DFT results

| Crystal | Symmetry | System | observed | Method | Result |
|---|---|---|---|---|---|
| trigonal Cu2YMgSi2 | P-3m1 | in the unit cell of MgYPt2Si2 | - | r2SCAN | DOS within ~0.2 eV of E_F 0.341 states/eV per atom; Drude ħω_p (rms average over x, y and z) 4.790 eV; in-plane Drude plasma frequency 4.468 eV; c-axis unscreened plasma energy 5.377 eV; direction-averaged ρλ 14.87 10⁻¹⁶ Ω m²; ρλ perpendicular to the c-axis 17.20 10⁻¹⁶ Ω m² |
| orthorhombic ordered Ga0.25Al0.75Sb0.75As0.25 | Pmm2 | +0.75% biaxial strain parallel to (100) | - | PBEsol | V/N 27.7 Å³/atom |
| tetragonal SnVZr | I4/mmm | - | - | HSE03 | theoretical electronic band gap 0.00 eV |
| tetragonal IrCoLuGe2 | I-4m2 | - | - | rev-vdW-DF2 | V/N 16.5 Å³/atom |
| hexagonal LuLaO3 | P-6m2 | - | - | SOGGA | heat of formation -3.24 eV/atom |
| monoclinic Be2Ge2P3Bi | C2 | - | - | HSE06 | avg. NN distance at the Bi site (4 neighbors) 2.547 angstrom |
| cubic ordered Na0.25Li0.75Cl0.75Br0.25 | Pm-3m | - | - | PBEsol | heat of formation -1.80 eV/atom |
| cubic SnLu3C | Pm-3m | - | - | PBEsol | heat of formation -0.71 eV/atom |
| cubic NiCo3Si8 | Pm-3m | +3% biaxial strain parallel to (110) | - | HISS | theoretical electronic band gap 0.00 eV |
| tetragonal ordered Cs0.8K0.2F | I4 | - | - | DD-PBE0 | theoretical electronic band gap 10.17 eV |
| Sn2PtSe6 | P-3m1 | - | - | rVV10 | c44 10.62 GPa; ν (Hill average) 0.305 |
| BaSrTiSeS3 | P21 | - | - | r2SCAN | hole effective mass (harmonic mean over directions) 1.187 m_e; frequency of the highest optical mode at Γ in the computed cell 465.9 cm-1 |
| monoclinic ordered K0.25Na0.25Li0.5BeP | C2/m | - | - | r2SCAN+rVV10 | heat of formation -0.59 eV/atom |
| rhombohedral Ag2LiMg4 | R-3m | - | - | PBEsol | wavenumber of the lowest-lying optical phonon at the Brillouin zone centre (negative if imaginary) 63.82 cm-1; phonon-limited in-plane resistivity ρ_ab at 300 K 5.905 micro-ohm cm; phonon-induced electrical resistivity in the c direction at 300 K 11.81 micro-ohm cm; e-ph coupling constant 0.268; electron mean free path at 300 K 18.33 nm |
| chalcopyrite MgGeP2 | - | uniaxial [001] strain of +2.4%, laterally clamped | unstrained MgGeP2 (sphalerite, F-43m): band gap = 2.0 eV | HISS | theoretical electronic band gap 2.54 eV |
| Ti2Ta5Nb | I4/mmm | - | - | optB88-vdW | DOS within ~0.2 eV of E_F 1.682 states/eV per atom |